DFT results

With r2SCAN with HSE06 band edges, we obtain for a carbon interstitial defect in Zn4SeS3 (space group P-43m, no. 215) (an ordered alloy, in the growth that favours it most, with chemical potentials relative to the elements of 0 eV for C) (remark: a lower state may be missing; an unsure finite-size correction; not checked against measurements) a defect formation energy of the +4 charge state for EF at the valence band edge of 3.61 eV.
With r2SCAN with HSE06 band edges, we obtain for an argon interstitial defect in hexagonal germanium oxide (in the growth that favours it most, with chemical potentials relative to the elements of 0 eV for Ar) (remark: a lower state may be missing; the guest may have taken a host atom's site; not checked against measurements) a defect formation energy of the +2 charge state for EF at the valence band edge of 0.12 eV.
With r2SCAN with HSE06 band edges, we obtain for manganese at the zinc position in MgZn7Se8 (space group F-43m, no. 216) (an ordered alloy, on the 4b site with 4 Se neighbours at a mean 2.47 Å, in the growth that favours it most, with chemical potentials relative to the elements of -1.87 eV for Mn and -1.55 eV for Zn) (remark: not checked against measurements) a defect formation energy of the 0 charge state for EF at the valence band edge of 0.08 eV and a formation energy for EF in the middle of the band gap of 0.08 eV.
With HSE06, we obtain for cobalt at the aluminum position in Al7BN8 (space group Cm, no. 8) (an ordered alloy, on the 4b site with 4 N neighbours at a mean 1.90 Å, with the pure elements as reservoirs) (remark: a hybrid suits this metal reservoir poorly; not checked against measurements) a defect formation energy of the -2 charge state for EF at the valence band edge of 10.39 eV.